Calculated properties

| Compound | Case | Method | Remark | Result |
|---|---|---|---|---|
| amorphous porous organosilicate (SiCOH) with a 2:3 molar ratio of methyl groups to silicon (Si₂₇C₁₈O₄₅H₅₄ structural model) | reaction Si-O + HCl → Si-Cl + H-O of one molecule with one Si-O bond, a single typical 1.61 Å bond between the attacked Si (bound to 4 O) and the leaving O (bound to 2 Si, bond angle 149°) | transition-state theory on r2SCAN+rVV10 | not checked against measurements; the glass is a bond-switching model; rough, as the saddle's unstable mode wasn't resolved; no tunnelling or back reaction | log10 of the prefactor in s⁻¹ (including the zero-point term, 900 °C) 11.1 |
| amorphous In-Ga-Zn oxide (In:Ga:Zn = 1:3:2) | O atom (bonded to 2 In and 1 Ga; 2.97 Å from the defect) at interstitial H (charge +1; as a hydroxyl; nearest metals Ga at 2.4 Å, Ga at 2.5 Å, Ga at 2.5 Å, Ga at 2.7 Å and In at 3.2 Å) | HSE06 on r2SCAN geometries | such values missed their lab check; a learned potential made the glass | quadrupole coupling C_Q of ¹⁷O 5.29 MHz |
| Ge (Fd-3m) with In on 3.12% of the Ge sites (1.4×10²¹ cm⁻³) | periodic array of neutral dopants, at the undoped r2SCAN lattice, no spin-orbit coupling, conduction band edge taken at L | r²SCAN | the same calculation in HSE06 missed its lab check; the band edge that is followed isn't the host's outermost in this method | calculated change in the band gap on doping (between the host-like band edges) -0.098 eV |
| low-density amorphous InGaZnO₄ (5.24 g/cm³) | In atom (neighbours O at 2.06, 2.07, 2.11 and 2.30 Å; H at 1.79 Å; nearest metal Ga at 3.04 Å; 1.79 Å from the defect) at an O vacancy holding two H (charge +2; as one H on metal and a hydroxyl; the missing O was bonded to 2 In and 2 Zn; nearest metals In at 2.0 Å, In at 2.2 Å, Zn at 2.2 Å, Zn at 2.3 Å and Ga at 3.4 Å) | HSE06 ΔSCF on r2SCAN geometries | not checked against measurements; a learned potential made the glass; without the cell's charged background, about 0.2 eV higher per unit of positive charge | core-level In 3d binding-energy shift (relative to its element's mean in the defect-free film) 0.36 eV |
| SiO₂ (amorphous, surface OH: 4.1 nm⁻²) | band of the twist of CH2 bonded to C and N (mixed with the rock of CH3 bonded to C; 3 modes per cell) at the reacting site before the step O-H* + O-Hf(NEtMe)3* → (O)2Hf(NEtMe)2* + HNEtMe (earlier: Hf(NEtMe)4 binds at O-H and loses NEtMe as HNEtMe), simulation cell of 1.5 nm² | GGA-PBEsol | such values missed their lab check in r2SCAN+rVV10; one small patch, and a learned potential made the glass | harmonic wavenumber (intensity-weighted mean) 1260 cm-1 |
| interstitial hydrogen in amorphous indium zinc oxide (In:Zn = 1:1) | model 6 (162 atoms/cell) | HISS + transition-state theory with r2SCAN prefactors | a learned potential made the glass; the activation energy is too high, to judge by measurements; the highest saddle's energy is only estimated | activation energy of the defect's diffusivity (charge +1, 100 to 400 °C) 1.14 eV; log10 of the diffusivity's Arrhenius prefactor in cm²/s (charge +1, 100 to 400 °C) -1.5 |
| amorphous Si3N4 with 4.3 NH2 and 4.3 NH per nm² | etch step (*N)3SiF + HF(g) + NH3(g) → (*N)2SiF2 + *NH + NH3(g) (HF breaking the Si-N back bond, with NH3 as the proton's relay), at the Si that starts bonded to F at 1.60, N at 1.73, N at 1.76 and N at 1.78 Å, whose 1.73 Å bond breaks, 1.16 nm² cell | transition-state theory on r2SCAN+rVV10 | this method missed its lab check on barriers; a higher saddle may lie on the way; its edge-sharing tetrahedra may be unusually reactive; one patch of a glass that a learned potential made; one site of one small amorphous model; other bonds change too; the surface is metastable, as it has a lower form | log10 of the rate constant of crossing the barrier in s⁻¹ (from the adsorbed state, 25 °C) -9.9; log10 of the rate constant of crossing the barrier in s⁻¹ (from the adsorbed state, 250 °C) -0.4; log10 of the rate constant of crossing the barrier in s⁻¹ (from the adsorbed state, 600 °C) 4.6 |
| the reaction Al(CH3)Cl2* → AlCl2* + CH3* on W(110) | - | harmonic transition-state theory on RPBE//rev-vdW-DF2 | a pose with a barely broken bond is lower; no saddle, as the path falls straight to the products | log10 of the backward rate constant in s⁻¹ (300 °C, per site at unit coverages) 10.9 |